Computed values

SnSi5Ge6 [Cm] by vdW-DF-cx (remark: doubtful: it includes the strain energy of another functional's geometry) => formation energy 0.1 eV/atom
Pt2GeSi [Pmc2_1], strained +2.25% in shear between [100] and [001] by GGA-PBE => average nearest-neighbor distance 2.446 angstrom, minimum first-shell coordination distance d_min of Si 2.405 angstrom, longest Si–neighbour distance in the first coordination sphere 3.011 angstrom
B20 manganese monosilicide by GGA-PBE => max. atomic spin moment ms 0.978 μ_B, near-Fermi-level density of states (DOS, window half-width ≈ 0.2 eV) 0.621 states/eV per atom, DOS spin polarization near EF -48.27 % [lab value: ordered moment 0.4 μB (B20, for Mn, approximate, low-temperature helical phase)]
TiS2 (titanium disulfide), freestanding sheet, keeping the TiSe2 lattice by WC (remark: without LO-TO splitting) => highest Γ-point phonon frequency 345 cm^-1